First-principles data

NbFe2Pt8 (C2/m) by r²SCAN => n(Nb 4d) per atom summed over filled states 4.1, centre of gravity of the occupied Nb 4d states with respect to the Fermi energy -3.58 eV, n(Fe 3d) per atom summed over filled states 6.4, centre of gravity of the occupied Fe 3d states with respect to the Fermi energy -3.88 eV, n(Pt 5d) per atom summed over filled states 9.0, centre of gravity of the occupied Pt 5d states with respect to the Fermi energy -3.63 eV
C16H16N4O3 (No. 2) by r²SCAN+rVV10 => n(N 2p) per atom summed over filled states 3.2, centre of gravity of the occupied N 2p states with respect to the top of the valence band -4.27 eV
Ba6Ga4La2O15 (No. 9) by r²SCAN => n(Ba 5p) per atom summed over filled states 5.9, centre of gravity of the occupied Ba 5p states with respect to the top of the valence band -10.78 eV, n(La 5d) per atom summed over filled states 1.2, centre of gravity of the occupied La 5d states with respect to the top of the valence band -2.22 eV, n(La 4f) per atom summed over filled states 0.2, centre of gravity of the occupied La 4f states with respect to the top of the valence band -1.35 eV
BaO8SiV2 (No. 147) by r²SCAN => n(O 2p) per atom summed over filled states 4.9, centre of gravity of the occupied O 2p states with respect to the top of the valence band -2.30 eV
CrMoTe4 (P1) by r²SCAN+rVV10 => n(Cr 3d) per atom summed over filled states 5.0, centre of gravity of the occupied Cr 3d states with respect to the Fermi energy -2.08 eV, n(Mo 4d) per atom summed over filled states 5.3, centre of gravity of the occupied Mo 4d states with respect to the Fermi energy -2.45 eV, n(Te 5s) per atom summed over filled states 1.8, centre of gravity of the occupied Te 5s states with respect to the Fermi energy -11.28 eV
GaMnO6Tl2 (No. 1) by r²SCAN => n(Ga 4s) per atom summed over filled states 0.5, centre of gravity of the occupied Ga 4s states with respect to the top of the valence band -7.04 eV, n(Ga 4p) per atom summed over filled states 0.7, centre of gravity of the occupied Ga 4p states with respect to the top of the valence band -5.18 eV, n(O 2p) per atom summed over filled states 4.9, centre of gravity of the occupied O 2p states with respect to the top of the valence band -3.66 eV
WNi12Sn3 (P4/mmm) by r²SCAN => n(W 5d) per atom summed over filled states 5.0, centre of gravity of the occupied W 5d states with respect to the Fermi energy -4.17 eV, n(Ni 3d) per atom summed over filled states 8.9, centre of gravity of the occupied Ni 3d states with respect to the Fermi energy -2.22 eV, n(Sn 5s) per atom summed over filled states 1.4, centre of gravity of the occupied Sn 5s states with respect to the Fermi energy -8.88 eV
Fe6Ge2P (P-62m) by r²SCAN => n(P 3p) per atom summed over filled states 3.7, centre of gravity of the occupied P 3p states with respect to the Fermi energy -6.40 eV
CuIn3Sc12 (No. 123) by r²SCAN => n(In 5p) per atom summed over filled states 2.9, centre of gravity of the occupied In 5p states with respect to the Fermi energy -1.88 eV
In3PtRhTi3 (No. 174) by r²SCAN => n(Ti 3d) per atom summed over filled states 2.8, centre of gravity of the occupied Ti 3d states with respect to the Fermi energy -2.02 eV, n(Rh 4d) per atom summed over filled states 8.3, centre of gravity of the occupied Rh 4d states with respect to the Fermi energy -3.23 eV, n(Pt 5d) per atom summed over filled states 8.9, centre of gravity of the occupied Pt 5d states with respect to the Fermi energy -4.13 eV
InCrF3 (P-1) by r²SCAN+U+rVV10 => n(F 2p) per atom summed over filled states 5.6, centre of gravity of the occupied F 2p states with respect to the top of the valence band -5.93 eV
EuNpP2 (No. 166) by r²SCAN => n(Eu 5d) per atom summed over filled states 1.6, n(Eu 4f) per atom summed over filled states 6.7, centre of gravity of the occupied Eu 4f states with respect to the Fermi energy -0.26 eV, n(Np 6d) per atom summed over filled states 2.3, n(Np 5f) per atom summed over filled states 4.0, centre of gravity of the occupied Np 5f states with respect to the Fermi energy -0.69 eV